| crystal | case | theory | remark | Ea (relative to the adsorbed state) [eV] | transition-state energy relative to the separated reactants [eV] | reverse activation energy from the adsorbed products [eV] | max(Ej − Ei) over all states i and later states j of the reaction path, including the desorbed state [eV] |
|---|---|---|---|---|---|---|---|
| OH-terminated amorphous SiO2 (4.1 OH/nm²) | reaction O-H* + SiPh(OMe)3 → O-Si(OMe)3* + C6H6 (first ligand exchange), in-plane supercell area 1.45 nm² | RPBE//r2SCAN+rVV10 | r2SCAN+rVV10 missed its lab check on barriers; one patch of a glass that a learned potential made | 1.67 | 1.92 | 2.57 | 1.92 |